With r2SCAN, we obtain for the (O_N–V_N) defect complex in BN (boron nitride) (space group No. 216) (most favourable atomic arrangement for each defect charge) (remark: the pair may not be bound; not checked against measurements) a lowest principal value of the elastic dipole (positive if it expands the crystal) (charge +2, Fermi level at the valence band top) of -1.1 eV, a middle principal value of the elastic dipole (positive if it expands the crystal) (charge +2, Fermi level at the valence band top) of 0.8 eV and a highest principal value of the elastic dipole (positive if it expands the crystal) (charge +2, Fermi level at the valence band top) of 1.5 eV.
Calculations on Pd7P3 (space group No. 148) (relaxed using the r2SCAN functional) with PBEsol yield a product ρλ of resistivity and mean free path (constant mean free path, along a) of 23.2 ×10⁻¹⁶ Ω m², a product ρλ of resistivity and mean free path (constant mean free path, along c) of 22.7 ×10⁻¹⁶ Ω m² and a product ρλ of resistivity and mean free path (constant mean free path, from the conductivity's mean over directions) of 23.0 ×10⁻¹⁶ Ω m².
Calculations on an m-ZrO2 (-111) slab in vacuum (P21/c, 5 cation layers) (per face and per 44 Å² cell: 2 O exchanged, each for 2 F) with one-shot HSE06 on r²SCAN+rVV10 orbitals and geometries (remark: not checked against measurements; the k-mesh can miss a band edge) yield an ionisation energy (face with the higher vacuum level) of 9.81 eV, an ionisation energy (face with the lower vacuum level) of 9.02 eV, an electron affinity (face with the higher vacuum level) of 4.38 eV, an electron affinity (face with the lower vacuum level) of 3.59 eV and a calculated band gap (counting any surface states) of 5.43 eV.
Calculations on vacant O site in amorphous In–Zn oxide (In:Zn = 1:2) with HISS (remark: a learned potential made the glass; not checked against measurements; leaves out sites that trap nothing; some of its traps are shallow in r2SCAN, and may ionise in a larger cell) yield a standard deviation over sites of the transition level (+2/0) of 0.40 eV, a standard deviation over sites of the transition level (+2/0, after any downhill hop at each charge) of 0.32 eV and a standard deviation over sites of the transition level (+2/0, with both charges kept at one site) of 0.47 eV.
Calculations on monoclinic (P21/c) ZrO2 with Ti on 6.25% of the cation sites (clamped to the polar phase's (001) plane at -1% biaxial strain, in its own lowest orientation, one quasi-random Zr30Ti2O64 cell) with PBEsol (remark: not checked against measurements) yield a calculated band gap (counting any defect levels) of 3.12 eV.
Calculations on the dissociation of adsorbed SiHF into adsorbed SiF and H on Rh(211) with rev-vdW-DF2 (remark: not checked against measurements) yield a reaction energy (each species adsorbed separately) of -1.19 eV.
Calculations on the gas-phase reaction MoOI2 → MoOI + I with r²SCAN+rVV10//PBE0-D3(BJ) (remark: not checked against measurements) yield a reaction enthalpy at 298 K of 306.7 kJ/mol.
Calculations on the metal atom (of those within 4 Å) whose 1s level changes most at interstitial H (charge +1) in amorphous In-Ga-Zn oxide (In:Ga:Zn = 3:1:2) with LAK ΔSCF on r²SCAN geometries (remark: not checked against measurements; a learned potential made the glass; without the cell's charged background, about 0.2 eV higher per unit of positive charge; some sites aren't minima in HSE06; some sites include a lasting rearrangement of the glass) yield a core-level Ga 2p binding-energy shift (relative to its element's mean in the defect-free film, mean over 6 sites where that is Ga) of 0.02 eV, a core-level Ga 2p binding-energy shift (relative to its element's mean in the defect-free film, lowest of 6 sites where that is Ga) of -0.50 eV, a core-level Ga 2p binding-energy shift (relative to its element's mean in the defect-free film, highest of 6 sites where that is Ga) of 0.61 eV, a core-level In 3d binding-energy shift (relative to its element's mean in the defect-free film, mean over 10 sites where that is In) of 0.10 eV, a core-level In 3d binding-energy shift (relative to its element's mean in the defect-free film, lowest of 10 sites where that is In) of -0.36 eV and a core-level In 3d binding-energy shift (relative to its element's mean in the defect-free film, highest of 10 sites where that is In) of 0.40 eV.
Calculations on the reaction Co(acac)2(g) + 2 Al(CH3)2Cl(g) → CoAl(s) + 1/2 AlCl3(g) + 1/2 AlCl(g) + 7/2 C2H4(g) + 4 CO(g) + 3 CH4(g) (acac: acetylacetonate) with rev-vdW-DF2 (remark: this method missed its lab check, putting depositions too far uphill) yield an electronic reaction energy of 5.06 eV, a reaction free energy with each gas at 1 bar (200 °C) of -1.15 eV, a reaction free energy with each gas at 1 bar (300 °C) of -2.32 eV and a reaction free energy with each gas at 1 bar (400 °C) of -3.47 eV.
Calculations on OH adsorbed on Al/Ir-terminated IrAl(110) (1.02 nm² surface supercell) with RPBE//rev-vdW-DF2 (remark: not checked against measurements) yield a mean formation energy per adsorbate (1.0 per nm², against H2O(g) and H2(g)) of -0.07 eV and a mean formation energy per adsorbate (3.9 per nm², against H2O(g) and H2(g)) of -0.14 eV.
With LAK on r²SCAN geometries, we obtain for an O atom (of a hydroxyl; neighbours Ga at 2.01 Å (which has 5 O), Zn at 2.01 Å (4 O), Zn at 2.10 Å (5 O); H at 0.971 Å; 0.97 Å from the defect) at interstitial H (charge +1; as a hydroxyl; nearest metals Ga at 2.4 Å, Zn at 2.4 Å, Zn at 2.5 Å, Zn at 2.8 Å and Ga at 2.9 Å) in InGaZnO4 in the amorphous phase (remark: such values missed their lab check; a learned potential made the glass) a quadrupole coupling C_Q of ¹⁷O of -6.55 MHz and a field-gradient asymmetry η of 0.54.
Calculations on H2O adsorbed on a full inhibitor layer of acetic acid (bound by AcOH + OH* → C2H3O2* + H2O; 6.7 per nm²) on amorphous HfO2 film surface with an areal OH density of 6.7/nm² (1.19 nm² surface unit cell) with optB88-vdW//r²SCAN+rVV10 (remark: r2SCAN+rVV10 missed its lab check on layers' densities and losses; one patch of a glass that a learned potential made) yield a molecular adsorption energy (negative if bound) of -0.61 eV.
With r2SCAN, we obtain for the (V_N–H_i) defect complex in wurtzite aluminum nitride (space group No. 186) (charge -2, atom: N with 4 Al at 1.83 to 1.95 Å, 2.3 Å from the defect) (remark: the vacancy's electrons may be shared out unevenly) a Bader charge of N (ground state) of -2.40 e and a change in the Bader charge of N (from the perfect crystal) of 0.00 e.
Calculations on Cr_In in InAl7N8 (space group No. 8) (atomically ordered alloy) with r²SCAN with HSE06 band edges (remark: a further charge may be stable; a charge may not be stable; this method missed its lab check) yield a highest stable charge of 3 e.
With r²SCAN-D4//ωB97X-D3(BJ), we obtain for gaseous MoI5⁻ (triplet, anion of: molybdenum pentaiodide) (remark: the singlet is spin-contaminated, so the true gap is probably about twice this) an electronic energy of the singlet relative to the triplet of 0.37 eV.
With r²SCAN-D4//ωB97X-D3(BJ), we obtain for the gas-phase dissociative ionization e⁻ + MoCl3(OEt) → MoCl3⁺ + OEt + 2 e⁻ (remark: not checked against measurements; a structure keeps a stray imaginary mode) a thermochemical threshold energy at 0 K of 12.12 eV.
Calculations on individual Bi atom on a free-standing 1H-WS2 membrane with a defect cut from its upper face by removing one W and three S atoms bonded to it with HSE06+rVV10 on r²SCAN+rVV10 geometries (remark: the same calculation in r2SCAN+rVV10 missed its lab check) yield a binding energy (at its deepest site, against the free atom, positive if bound) of 2.71 eV, an energy relative to the free atom (at the transition state for passing through) of -0.79 eV, an energy relative to an adatom on the pristine sheet (at its deepest site) of -2.39 eV and an energy relative to an adatom on the pristine sheet (at the transition state for passing through) of -0.47 eV.
Calculations on the decomposition of adsorbed Co(CH3N(CH2)CH2CH2N(CH3)CH3)Cl2 into adsorbed CoCl2 and adsorbed CH3N(CH2)CH2CH2N(CH3)CH3 on the Si-terminated (111) surface of CoSi2 with harmonic transition-state theory on optB88-vdW//rev-vdW-DF2 (remark: the same calculation in rev-vdW-DF2 missed its lab check on barriers; the saddle has no imaginary mode on a rigid slab; the saddle is mainly another motion than the bond's breaking) yield a log10 of the forward rate constant in s⁻¹ (200 °C) of 10.9, a log10 of the forward rate constant in s⁻¹ (300 °C) of 11.3, a log10 of the forward rate constant in s⁻¹ (400 °C) of 11.5 and a log10 of the backward rate constant in s⁻¹ (300 °C, per site at unit coverages) of 8.4.
With transition-state theory on r²SCAN+rVV10, we obtain for the reaction Si-O + HCl → Si-Cl + H-O of one molecule with one Si-O bond in amorphous silicon oxycarbide with 9% C and no H (modelled as Si42C10O64) (at one 1.67 Å bond picked as typical, with the attacked Si bonded to 3 O and 1 C, and the leaving O to 2 Si at an angle of 131° to the bond) (remark: not checked against measurements; the glass is a bond-switching model; no tunnelling or back reaction) a log10 of the prefactor in s⁻¹ (including the zero-point term, 25 °C) of 10.9, a log10 of the rate constant in s⁻¹ (once the molecule is beside the bond, 400 °C) of -4.9, a log10 of the rate per bond in s⁻¹ (in equilibrium with the gas at 1 bar, 400 °C) of -7.9, a log10 of the prefactor in s⁻¹ (including the zero-point term, 400 °C) of 11.1, a log10 of the rate constant in s⁻¹ (once the molecule is beside the bond, 900 °C) of 2.0 and a log10 of the rate per bond in s⁻¹ (in equilibrium with the gas at 1 bar, 900 °C) of -2.5.
Calculations on tetraisopropoxohafnium adsorbed on SiOCH, modeled as methylated amorphous SiO2 with 2.8 Si-CH3 and 1.4 OH per nm² (1.45 nm² periodic slab, gas held at 10 Pa) with transition-state theory on r²SCAN+rVV10 (remark: not checked against measurements; one patch of a glass that a learned potential made; the slab may have a lower form) yield a log10 of the equilibrium fractional coverage by the intact molecule, ignoring reactions (250 °C) of -5.5.
With LAK on r²SCAN geometries, we obtain for an O atom (bonded to 2 Ga and 1 Zn; to 1 Ga and 2 Zn without the defect; 3.24 Å from the defect) at an O vacancy (charge +2; the missing O was bonded to 2 In and 2 Zn; nearest metals Zn at 2.0 Å, In at 2.4 Å, In at 2.4 Å, Zn at 3.0 Å and Ga at 3.4 Å) in amorphous indium gallium zinc oxide with an atomic ratio of In:Ga:Zn = 1:1:2 (remark: such values missed their lab check; a learned potential made the glass; includes a lasting rearrangement of the glass) a quadrupole coupling C_Q of ¹⁷O of 4.24 MHz.
Calculations on an H atom (neighbours Ga at 1.60 Å (which has 4 O), Ga at 2.09 Å (4 O); nearest O at 2.40 and 2.50 Å) at an O vacancy holding one H (charge +1; as H on metal; the missing O was bonded to 3 Ga; nearest metals Ga at 1.8 Å, Ga at 2.0 Å, Ga at 2.2 Å, Ga at 3.1 Å and Zn at 3.1 Å) in amorphous indium gallium zinc oxide with an atomic ratio of In:Ga:Zn = 1:4:1 with r2SCAN (remark: such values missed their lab check, which had only other elements; a learned potential made the glass) yield a quadrupole coupling C_Q of ²H of 0.079 MHz and a field-gradient asymmetry η of 0.10.
Calculations on the reaction MoO2* → MoO* + O* on Si-terminated tetragonal MoSi2(112) precovered with 12.1 O per nm² (1.24 nm² cell) with optB88-vdW//rev-vdW-DF2 (remark: the same calculation in rev-vdW-DF2 missed its lab check on clean surfaces' barriers; the layer has a lower arrangement that the search missed; the surface itself rearranges; the layer rearranges into a higher form than its reference, and a lower one may exist; may include a further rebuilding of the surface; the clean surface was searched harder than the layer) yield an energy of the transition state less that on the clean surface, both relative to the gas of 1.69 eV.
With HSE06 on r²SCAN geometries, we obtain for an In atom (bonded to 5 O at 2.08 to 2.24 Å) in amorphous indium gallium zinc oxide with an atomic ratio of In:Ga:Zn = 2:1:1 (pristine, quenched model 4) (remark: such values missed their lab check, which had only other elements; a learned potential made the glass) a quadrupole coupling C_Q of ¹¹⁵In of 373 MHz.